- beta-PdCu: DFT (r2SCAN) electronic DOS in a window of about ±0.2 eV centered on the Fermi energy 0.819 states/eV per atom, ⟨v_F⟩ 3.448 10⁵ m/s
- Ta2CO (P4/mmm): DFT (r2SCAN) electronic DOS in a window of about ±0.2 eV centered on the Fermi energy 0.451 states/eV per atom, ⟨v_F⟩ 6.513 10⁵ m/s
- In3NPSb (P3m1): hybrid DFT (HSE06) electronic DOS in a window of about ±0.2 eV centered on the Fermi energy 0.118 states/eV per atom
- PbSi8C (R3m): hybrid DFT (HSE06) electronic DOS in a window of about ±0.2 eV centered on the Fermi energy 0.077 states/eV per atom
- GaSnSb (P-3m1), +3% uniaxial strain parallel to [1-100]: OFR2 electronic DOS in a window of about ±0.2 eV centered on the Fermi energy 0.030 states/eV per atom, elastic strain energy 5.869 meV/atom, σ (uniaxial, tension positive) 1.974 GPa
- W2Nb3C5 (P-6m2), using the W2Mo3C5 cell parameters: DFT-PBEsol electronic DOS in a window of about ±0.2 eV centered on the Fermi energy 0.460 states/eV per atom
- AgCuBr6 (R-3): PBEsol+SOC electronic DOS in a window of about ±0.2 eV centered on the Fermi energy 1.087 states/eV per atom
- Nb2Cu (P4/nmm), using the Nb2Au cell parameters: MS-PBEl electronic DOS in a window of about ±0.2 eV centered on the Fermi energy 0.821 states/eV per atom
- Ni2Sn3 (P-3m1): r2SCAN+rVV10 electronic DOS in a window of about ±0.2 eV centered on the Fermi energy 0.507 states/eV per atom
- W3VC4 (Amm2): hybrid DFT (HSE06) electronic DOS in a window of about ±0.2 eV centered on the Fermi energy 0.349 states/eV per atom
- InSc3N2As2 (P3m1): DFT-PBEsol electronic DOS in a window of about ±0.2 eV centered on the Fermi energy 0.510 states/eV per atom
- Zr3In2Ga (P4/mmm): hybrid DFT (HSE06) electronic DOS in a window of about ±0.2 eV centered on the Fermi energy 0.502 states/eV per atom
- HfPtAl (P63/mmc): hybrid DFT (HSE06) electronic DOS in a window of about ±0.2 eV centered on the Fermi energy 0.630 states/eV per atom
- L12 Ni3Ge (Pm-3m): r2SCAN-L electronic DOS in a window of about ±0.2 eV centered on the Fermi energy 0.617 states/eV per atom, ⟨v_F⟩ 1.432 10⁵ m/s
- Zn3SSe2 (Immm): DFT (r2SCAN) electronic DOS in a window of about ±0.2 eV centered on the Fermi energy 0.166 states/eV per atom
- Ca2Mg3Cu (R-3m): AM05 electronic DOS in a window of about ±0.2 eV centered on the Fermi energy 0.687 states/eV per atom
- Zr3S2Te4 (P3m1): DFT (LDA) electronic DOS in a window of about ±0.2 eV centered on the Fermi energy 0.266 states/eV per atom
- TaMoCN (P-3m1): DFT (LDA) electronic DOS in a window of about ±0.2 eV centered on the Fermi energy 0.228 states/eV per atom
- CaAg4P2 (Cmmm), at 5 GPa: rev-vdW-DF2 electronic DOS in a window of about ±0.2 eV centered on the Fermi energy 0.248 states/eV per atom
- TiRhPdCu (Pmmm), on the lattice of ZrRhPdCu: rev-vdW-DF2 electronic DOS in a window of about ±0.2 eV centered on the Fermi energy 0.333 states/eV per atom, ⟨v_F⟩ 2.884 10⁵ m/s
- Hf2Zr2CN3 (P4mm): hybrid DFT (HSE06) electronic DOS in a window of about ±0.2 eV centered on the Fermi energy 0.242 states/eV per atom
- NbB2 (niobium diboride) (Pmmn): DFT (r2SCAN) electronic DOS in a window of about ±0.2 eV centered on the Fermi energy 0.552 states/eV per atom, Drude ħω_p (rms average over x, y and z) 4.339 eV, orientation-averaged ρλ product 10.80 10⁻¹⁶ Ω m²
- Mg4GaSn (P4/mmm): r2SCAN+SOC electronic DOS in a window of about ±0.2 eV centered on the Fermi energy 0.342 states/eV per atom
- Zr2HfN (Immm): HISS electronic DOS in a window of about ±0.2 eV centered on the Fermi energy 0.351 states/eV per atom, ⟨v_F⟩ 5.001 10⁵ m/s
- SrZnGa2Sn (Imm2): DFT (r2SCAN) electronic DOS in a window of about ±0.2 eV centered on the Fermi energy 0.188 states/eV per atom, Drude ħω_p (rms average over x, y and z) 4.040 eV, orientation-averaged ρλ product 26.89 10⁻¹⁶ Ω m²
- Ga4NP2As (R3m), at p = 6 GPa: TM (remark: doubtful: the cell isn't fully relaxed) electronic DOS in a window of about ±0.2 eV centered on the Fermi energy 0.053 states/eV per atom
- Ti2Zr4B3C (C2), using the Hf2Zr4B3C cell parameters: DFT (r2SCAN) electronic DOS in a window of about ±0.2 eV centered on the Fermi energy 0.539 states/eV per atom
- MgYAlSn2 (P3m1), on the lattice of MgYAlGe2: WC electronic DOS in a window of about ±0.2 eV centered on the Fermi energy 0.193 states/eV per atom
- MgAgCu2 (P4/mmm), using the MgRhCu2 cell parameters: SCAN electronic DOS in a window of about ±0.2 eV centered on the Fermi energy 0.278 states/eV per atom, ⟨v_F⟩ 10.50 10⁵ m/s
- RbAgInF6 (C2): hybrid DFT (HSE06) (remark: doubtful: the average over energy may be far from the value at the Fermi level itself, and can even change the other way) electronic DOS in a window of about ±0.2 eV centered on the Fermi energy 0.604 states/eV per atom
- Hf2TaSe4Te2 (P3m1): r2SCAN+rVV10 electronic DOS in a window of about ±0.2 eV centered on the Fermi energy 0.352 states/eV per atom
- TaAgAl (P4/nmm): optB86b-vdW electronic DOS in a window of about ±0.2 eV centered on the Fermi energy 0.487 states/eV per atom